rVV10 predicts that a Ga_Se^{0} center (site 2 of 3) in ordered GaTe0.125Se0.375S0.5 [No. 6] (32-atom supercell, referenced to the pure elements) has a formation energy of 2.59 eV.

DFT-PBEsol predicts that intermetallic Cu7In [No. 225] has a density of states within about 0.4 eV of the Fermi energy of 0.274 states/eV per atom.

DFT-PBEsol gives MnFe2Ni [I4/mmm] (remark: doubtful) a lowest zone-centre optic mode frequency (negative when imaginary) of 198.0 cm-1.

r²SCAN+rVV10 gives a nanosheet of platinum tin molybdenum sulfide PtSnMoS6 [No. 149] (1-layer) a heat of formation of -0.45 eV per atom.

r²SCAN+SOC predicts that a Zn_La^{0} center (17-fold site) in intermetallic La3Au3Zn8 [No. 2] (supercell of 28 atoms) has a density of states within about 0.4 eV of the Fermi energy of 0.449 states/eV per atom.

DFT-r2SCAN gives a Sb_i^{0} center in lanthanum indium antimonide La10In3Sb3 [No. 189] (32-atom supercell, referenced to the pure elements) a formation energy of -2.21 eV.

DFT-r2SCAN gives LiTl2FeF6 [Fm-3m] (remark: doubtful) a calculated maximum gap around the Fermi energy of 2.135 eV and a calculated highest occupied to lowest unoccupied eigenvalue gap of 2.135 eV.

DFT-PBEsol gives a (11-20)-oriented surface of intermetallic NbW4Mo [No. 156] (6.7 Å slab) a vacuum work function of 4.82 eV.

DFT-PBEsol gives a (101)-oriented surface of intermetallic Ca4AlSn3 [No. 140] (13.3 Å slab) a surface energy σ of 0.86 J/m2.

vdW-DF3-opt1 gives the (010) surface of GeSi2O6 [C2/c] (11.1 Å film) (remark: doubtful: it includes the strain energy of another functional's geometry) a surface energy σ of 1.94 J/m2.

DFT-PBEsol predicts that a (001)-oriented surface of Cu2 Hf1 S2 Se1 [No. 12] (13.3 Å slab) has an ionization energy of 4.47 eV.

DFT-HSE06 gives intermetallic MoRh2Cu [No. 139] a calculated electronic band gap of 0.00 eV.